At the r²SCAN with spin–orbit coupling level, Ba3Pt2ZrO9 (space group P63/mmc) shows a VB spin splitting of 0.00 meV, a valence-band spin-splitting strength αv of 0.00 eV Å, a spin-splitting energy ΔE (CB) of 0.00 meV and a conduction band spin splitting parameter αc of 0.00 eV Å. At the DFT (r2SCAN) level, Na2Sn(BO3)2 (space group R-3) shows an energy above hull (E_hull) of 0.0 meV per atom, an energy of cohesion of 5.47 eV per atom, a calculated density of 3.96 g/cm3 and a formation energy E_f calculated with spin–orbit coupling (SOC) of -2.298 eV per atom. At the DFT (r2SCAN) level, LaMnIn4 (space group Pmma) shows a volume of 24.5 A^3/atom. At the r²SCAN+U level, manganese trifluoride (MnF3) (space group Pbam) shows a calculated minimum direct energy gap of 1.70 eV. According to DFT (r2SCAN), Ti2Ta3B6 (space group Cmmm) has a density of states at the Fermi energy of 0.18 per eV per atom. According to r²SCAN with spin–orbit coupling, Ba2SrWO6 (space group Fm-3m) has a r²SCAN energy gap with spin-orbit interaction of 3.24 eV. According to r²SCAN+rVV10, AgCd2GaSe2S2 (space group Cm) has a K0 of 52 GPa. According to DFT (r2SCAN), LiRh2Be2 (space group P4/mbm) has an interband part of Im ε(ω) at a photon energy of 0.5 eV of 43, an interband part of Im ε(ω) at a photon energy of 0.75 eV of 23, an interband part of Im ε(ω) at a photon energy of 1 eV of 18, an interband part of Im ε(ω) at a photon energy of 1.25 eV of 27, an interband part of Im ε(ω) at a photon energy of 1.5 eV of 19 and an interband part of Im ε(ω) at a photon energy of 2 eV of 14. According to DFT (r2SCAN), Ce2RhSi3 (space group P6/mmm) has a Ce 5d electron count per atom (filled states) of 2.3, a centroid of the occupied Ce 5d PDOS (EF = 0) of -2.54 eV, a Ce 4f electron count per atom (filled states) of 1.1, a centroid of the occupied Ce 4f PDOS (EF = 0) of -0.45 eV, a Rh 4d electron count per atom (filled states) of 8.4 and a centroid of the occupied Rh 4d PDOS (EF = 0) of -2.76 eV. At the r²SCAN+rVV10 level, Na2UI6 (space group R-3) shows a magnetization M of 0.00 μB/atom. At the DFT (r2SCAN) level, Cu7ZnSi2 (space group I4/mmm) shows a real part of the dielectric function at 633 nm of -19 and an imaginary permittivity ε″ at 633 nm of 8.0. According to DFT (r2SCAN), Ti5Ni6Zn (space group Immm) has an average Ti Bader charge of 1.39 e, an average Ni Bader charge of -1.13 e and an average Zn Bader charge of -0.15 e.